| Formula | Space group | Functional | Result |
|---|---|---|---|
| BaCa4Te5 | C2/m | r2SCAN+rVV10 | electron mass (at 21° from [101]) 0.47 m_e; electron mass (across that direction) 0.34 m_e |
| K3Bi2NpTe6 | C2/m | r2SCAN+rVV10 | electron mass (along b) 0.45 m_e; electron mass (along a) 0.46 m_e; electron mass (normal to the ab plane) 32 m_e |
| C12H10FN3O | P21 | r2SCAN+rVV10 | electron mass (along b) 12 m_e; electron mass (at 8° from [10−1]) 18 m_e; electron mass (at 15° from [101]) 34 m_e |
| RbBiCl14 | P1 | r2SCAN+rVV10 | electron mass (at 6° from a) 9.2 m_e; electron mass (at 9° from the normal to the ab plane) 19 m_e |
| C12H36AlCl3O6S6 | R-3 | r2SCAN+rVV10 | electron mass (in the ab plane) 3.8 m_e; electron mass (along c) 2.4 m_e |
| K3Ca2UTe6 | C2/m | r2SCAN+rVV10 | electron mass (along a) 1.9 m_e; electron mass (along b) 7.1 m_e; electron mass (normal to the ab plane) 29 m_e |
| Hg2GeSe4 | I-4 | r2SCAN+rVV10 | electron mass (in the ab plane) 0.099 m_e; electron mass (along c) 0.11 m_e |
| LiBr·2H2O | P2_1/c | r2SCAN+rVV10 | electron mass (along b) 0.42 m_e; electron mass (at 11° from [101]) 0.43 m_e; electron mass (at 10° from [10−1]) 0.47 m_e |
| BiCd2O2(AsO4) | Cmc2_1 | r2SCAN | electron mass (along c) 0.54 m_e; electron mass (along b) 1.5 m_e; electron mass (along a) 2.4 m_e |
| C12H12CoN8O2 | P2_1/c | r2SCAN+rVV10 | electron mass (at 6° from the normal to the ab plane) 6.7 m_e; electron mass (along b) 20 m_e; electron mass (at 6° from a) 28 m_e |
| MgCdMnTe3 | P3m1 | r2SCAN+rVV10 | electron mass (in the ab plane) 1.1 m_e; electron mass (along c) 8.3 m_e |